Calculated properties

We ran harmonic transition-state theory on r²SCAN+rVV10//rev-vdW-DF2 on transfer of the CF₃C(O)CC(CF₃)O ligand from adsorbed Rh(CF₃C(O)CC(CF₃)O) to the Rh(100) surface, giving Rh* and CF₃C(O)CC(CF₃)O* (remark: the same calculation in rev-vdW-DF2 missed its lab check on barriers; a bond is so stretched that an adsorbate may be little more than its pieces; a ligand is bound by another atom than usual) and found that its log10 of the forward rate constant in s⁻¹ (200 °C) is 4.1, its log10 of the forward rate constant in s⁻¹ (300 °C) is 5.6 and its log10 of the forward rate constant in s⁻¹ (400 °C) is 6.7. When the Ru(acac)3* → Ru(CH₃C(O)CHC(CH₂)O)(acac)2* + H* step on ruthenium (101̄5) bearing 5.9 adsorbed Si atoms per nm² (1.69 nm² cell, acac: acetylacetonate) is calculated with harmonic transition-state theory on rev-vdW-DF2 (remark: this method missed its lab check on clean surfaces' barriers; may be too fast, as any rise to the separated fragments isn't counted), the log10 of the forward rate constant in s⁻¹ (200 °C) is 11.2, the log10 of the forward rate constant in s⁻¹ (300 °C) is 11.6, the log10 of the forward rate constant in s⁻¹ (400 °C) is 11.9 and the log10 of the reaction probability per collision from the gas (300 °C) is 0.0.